DFT results

[r2SCAN] TaNb₁₁ (Immm, no. 71), under biaxial strain of -1% in the (010) plane: density of states within about 0.4 eV of the Fermi level = 1.361 states/eV per atom, energy relative to the unstrained cell = 2.322 meV/atom, mean in-plane stress, positive in tension = -1.947 GPa
[PET-OMAD-S (machine-learned potential)] LaPdPb (P-6m2, no. 187): formation energy = -0.75 eV/atom
[PBEsol] Ni₄Au₂Ag₃ (C2/m, no. 12), in the Pd₄Au₂Ag₃ lattice: spin polarisation near the Fermi level = -65.27 %, largest spin moment on one atom = 0.376 μB
[PBEsol] CaInSeS (R3m, no. 160): formation energy = -1.15 eV/atom